Calculated properties

Formula & Symmetry & Case & Theory & Remark & E_form [eV] \\
\hline
Au3Cu7 & P-1 & neutral Cu vacancy (site 4 of 4), 30-atom cell, Cu-rich & DFT-PBEsol & - & 0.86 \\
InAl5N4P2 & Cm & neutral Al vacancy (site 1 of 5), 36-atom cell, from the pure elements & DFT-PBEsol & - & 0.81 \\
CSn2Y4 & I4/mmm, tetragonal & Va_C^0 center, 35-atom cell, from the pure elements & MACE-MPA-0 (machine-learned potential) & - & 1.27 \\
Au-Ag-Sn compound Au6AgSn & P-6m2, hexagonal & H_i^0 center, 24-atom cell, from the pure elements & r2SCAN+SOC & doubtful: it includes the strain energy of another functional's geometry & 0.87 \\
Cs4O5Sb2 & Cm, monoclinic & Va_Sb^0 center (site 2 of 2), 44-atom cell, from the pure elements & AM05 & doubtful: it includes the strain energy of another functional's geometry & 6.84 \\
double perovskite MnNiO6Sc2 & - & Va_Ni^0 center, 40-atom cell, from the pure elements & DFT-r2SCAN & not the ground state & 3.56 \\
Sr2LaMn2O7 & I4/mmm & neutral O vacancy (site 2 of 3), 48-atom cell, from the pure elements & DFT-PBEsol & doubtful & 4.78 \\
titanium platinum carbide (Ti3PtC2) & P6_3/mmc, hexagonal & Va_C^0 center, 48-atom cell, from the pure elements & DFT-r2SCAN & - & 2.31 \\